WC gives Au8SiGeO8 (P-4) (remark: doubtful: it includes the strain energy of another functional's geometry) an energy of mixing ΔE_mix (reference states: Au4SiO4 and Au4GeO4, both in space group P42/n) of -0.067 meV atom⁻¹.